Calculated properties

Compound	Space group	Case	Method	Remark	Result
one Re atom on free-standing graphene with a divacancy whose 4 rim atoms each carry one H	-	-	RPBE on r2SCAN+rVV10 geometries	the same calculation in r2SCAN+rVV10 missed its lab check; a second code binds it more weakly; a lower state that displaces an atom of the sheet isn't counted	E_ads at the most favorable site, referenced to the isolated atom, positive for binding 2.08 eV
hydroxylated monoclinic HfO2(-111), with 2.3 terminal OH and 2.3 bridging OH per nm²	-	reaction O-H* + Si2Cl6 → O-Si(SiCl3)Cl2* + HCl (first ligand exchange; SiCl3 = trichlorosilyl), 1.31 nm² cell	r2SCAN+rVV10	this method missed its lab check on barriers; a higher saddle may lie on the way; the saddle may be that of another motion	transition-state energy relative to an intermediate 0.87 eV; apparent activation energy (TS relative to the separated reactants) -1.37 eV; reverse reaction barrier measured from an intermediate 1.56 eV; effective energy barrier including the desorption step (largest climb from any state to any later state) 1.38 eV
wurtzite AlN with Ga on 16.7% of the cation sites and La on 16.7% of the cation sites	-	stress-free, one quasi-random Al32Ga8La8N48 cell	r2SCAN+rVV10	-	effective coordination number around Al 3.9; mean bond length of aluminum atoms 1.914 angstrom; effective coordination number around Ga 3.9; mean bond length of gallium atoms 1.971 angstrom; effective coordination number around La 4.1; mean bond length of lanthanum atoms 2.346 angstrom
the gas-phase reaction Nb(CH3O)5 → NbO(CH3O)4 + CH3	-	-	a collision-limit estimate on r2SCAN-D4//PBE0-D3(BJ) with Lindemann falloff	not checked against measurements	common logarithm of an upper bound to k in s⁻¹ at 300 °C, N₂ bath gas at 100 Pa -10.2
gaseous InMeCl	-	name: chloro(methyl)indium	ωB97X-D3(BJ)	-	Hirshfeld charge on In 0.44 e; methyl ligand Hirshfeld charge q(Me) -0.11 e; Hirshfeld charge on Cl -0.33 e; integrated spin density on the In atom (Hirshfeld partitioning) 0.65; Hirshfeld spin population of the methyl group 0.27; integrated spin density on the Cl atom (Hirshfeld partitioning) 0.09
4H-SiC	P63mc	interstitial F next to interstitial O, 4H polytype, charge -1, Cs symmetry	r2SCAN	-	oxygen–carbon bond distance in the defect center 1.433 angstrom; minimum F-Si bond distance at the defect site 1.852 angstrom; net integrated spin magnetization 0 Bohr magnetons
an isolated pair of neutral Rb and Hf atoms	-	lowest electronic state found, the interaction energy over the bare nuclei's repulsion	scalar-relativistic r2SCAN	not checked against measurements; lacks spin-orbit coupling, which matters here	screening function at r = 1.8 Å 0.000472; screening function at r = 2 Å 0.000251; screening function at r = 2.2 Å 0.000131; screening function at r = 2.4 Å 6.41e-05; screening function at r = 2.6 Å 2.31e-05; screening function at r = 2.8 Å -3.07e-06
oxygen monovacancy in the near-interface region of nitrogen-incorporated SiO₂ on the 4H-SiC polar faces	-	3.9 Å into the amorphous SiO2 from interface 1, the Si face, (0001), of 4H-SiC against nitrided SiO2, at a site bonded to 2 Si	HSE06	one site in one model; this method missed its lab check	one third of the trace of the 29Si hyperfine tensor A, atom with the most spin, charge state +1 -1190.7 MHz